Task: estimate the PBEsol+D3 result for a 2D sheet of Ga2SbAs in P4mm, #99 (2-layer slab) (remark: doubtful).
Answer: work function 4.80 eV

Task: estimate the DFT (PBE) result for the (110) surface of half-Heusler MgNiBi in F-43m (8.9 Å film).
Answer: work function 4.15 eV

Q: What does DFT (PBE) give for the (001) surface plane of nickel monosilicide (NiSi) in Pmmn, #59 (18.7-Å-thick slab)?
A: The work function is 4.66 eV.
In experiments on NiSi (Pnma), the work function is 4.7 eV.

Task: estimate the DFT (PBEsol) result for a (100) thin film of Co4Pd3 (approximately 10 Å thick, {211} in cubic notation).
Answer: work function 4.74 eV

Q: What does DFT (PBEsol) give for a (100) thin film of Pt2GeSi (approximately 7 Å thick, indexed in the ordered unit cell, with Ti on the outermost Ge sites)?
A: The work function is 4.35 eV.

Task: estimate the DFT-LDA result for an As dopant on a Te site (AsTe) (next to 1 Bi and 2 Sb) in a sheet of Bi2Sb2SeTe5 (10% As doping).
Answer: work function 5.40 eV

Q: What does DFT (PBEsol) give for the (010) surface plane of RhCuAl2 in C2/m, #12 (5.7-Å-thick slab)?
A: The work function is 4.32 eV.

Q: What does DFT (PBE) give for the (010) surface plane of ScNiSi in Pnma, #62 (6.0-Å-thick slab)?
A: The work function is 4.18 eV.

Q: What does DFT (PBEsol) give for the (11-20) surface plane of tantalum phosphide (TaP) in P-6m2, #187 (6.6-Å-thick slab)?
A: The work function is 4.28 eV.

Q: What does DFT-LDA give for a 2D sheet of TiMoSe4?
A: The work function is 5.84 eV.

Task: estimate the DFT-LDA result for the (11-20) surface plane of NiCuAl3 in P3m1, #156 (4.1-Å-thick slab).
Answer: work function 4.84 eV

Q: What does DFT (r2SCAN) give for the (100) surface of MoP2 in C2/m (3.7 Å film)?
A: The work function is 4.65 eV.

Q: What does DFT (PBE) give for the (101) surface plane of fct CoPt (13.1-Å-thick slab)?
A: The work function is 5.18 eV.

Q: What does DFT-LDA give for the (11-20) surface plane of VBGe2 in P3m1, #156 (5.4-Å-thick slab)?
A: The work function is 4.47 eV.

Task: estimate the optB88-vdW result for the (001) surface of η-AuSn4 in Ccce (6.5 Å film).
Answer: work function 4.11 eV

Task: estimate the DFT (PBEsol) result for a (0001) thin film of gallium (Ga) (around 12 angstroms thick, outermost gallium swapped out for aluminum).
Answer: work function 4.39 eV

Task: estimate the optB86b-vdW result for a (100) thin film of nickel germanide (NiGe) (around 8 angstroms thick, outermost germanium swapped out for silicon).
Answer: work function 4.92 eV

Task: estimate the DFT (r2SCAN) result for the (11-20) surface plane of CSi3 in R3m, #160 (10.2-Å-thick slab).
Answer: work function 4.86 eV

Q: What does PBE+D3(BJ) give for a 2D sheet of WMoSe2Te2 in Pmn2_1, #31 (2-layer slab) (remark: doubtful)?
A: The work function is 4.18 eV.

Q: What does DFT (PBEsol) give for the (0001) surface of W2Mo5 in R-3m (12.7 Å film)?
A: The work function is 4.07 eV.

Task: estimate the DFT (PBEsol) result for the (010) surface of NbRu3Al2 in Cmmm (12.7 Å film).
Answer: work function 4.72 eV

Q: What does DFT (PBEsol) give for a (110) thin film of rhodium (Rh) (thickness t ≈ 8 Å)?
A: The work function is 4.59 eV.

Task: estimate the DFT (PBEsol) result for the (110) surface plane of Fe2CoPd in P4/mmm, #123 (3.8-Å-thick slab).
Answer: work function 4.74 eV

Q: What does DFT (PBEsol) give for the (110) surface plane of Fe2PtPd in Pmmm, #47 (4.3-Å-thick slab)?
A: The work function is 4.96 eV.

Q: What does DFT-LDA give for the (010) surface plane of Ti2SiGe in C2/m, #12 (5.4-Å-thick slab)?
A: The work function is 4.32 eV.

Q: What does DFT (PBE) give for the (10-10) surface plane of hexagonal palladium silicide (22.4-Å-thick slab)?
A: The work function is 4.58 eV.
Experiment gives Pd2Si (P-62m) a work function of 5.1 eV (approximate mid-value of reported values).

Task: estimate the DFT (PBEsol) result for the (10-10) surface plane of MgScPtSi in P6_3mc, #186 (3.7-Å-thick slab).
Answer: work function 2.99 eV

Task: estimate the DFT (r2SCAN) result for a (001) film of NiS (about 14 Å thick).
Answer: work function 5.32 eV

Q: What does DFT (PBEsol) give for the (11-20) surface plane of Ti4HgPbC2 in P-6m2, #187 (4.7-Å-thick slab)?
A: The work function is 3.63 eV.

Task: estimate the DFT-LDA result for a (11-20) thin film of aluminum diboride (AlB2) (around 8 angstroms thick, outermost aluminum swapped out for magnesium).
Answer: work function 4.46 eV

Q: What does DFT (PBE) give for the (100) surface plane of LiBe2PbGe in P4/nmm, #129 (3.9-Å-thick slab)?
A: The work function is 4.21 eV.

Q: What does DFT (PBEsol) give for the (0001) surface plane of InC in P6_3/mmc, #194 (10.0-Å-thick slab)?
A: The work function is 4.31 eV.